Computed values

Calculations on an N atom (in C16H40N4Ta, which has no bond to the surface; bonded to H, 2 C and Ta) of reacted Ta(NtBu)(NEt2)3 (turned into C16H40N4Ta (with H from the slab, with no bond to the surface)) on Ru(0001) slab with H adatoms in threefold fcc sites at full monolayer coverage (coverage 0.63 × 10¹⁴ cm⁻²) with r²SCAN ΔSCF on r²SCAN+rVV10 geometries (remark: its lab check passed, but had no case like this; other products may be lower; the hole is probably overscreened in this small cell) yield a binding energy of the N 1s photoemission line (zero at the Fermi level, calibrated using one measured line) of 400.80 eV.